When a N-for-O substitution (site 3 of 3) in Ta₂O₅ (tantalum pentoxide) (Cmmm) (5% N doping) is calculated with HSE06@PBE (remark: doubtful), the calculated maximum bandgap in the neighbourhood of the Fermi energy is 2.455 eV. When undoped Ta2O5 (phase not stated) is measured, the band gap is 4.2 eV (300 K).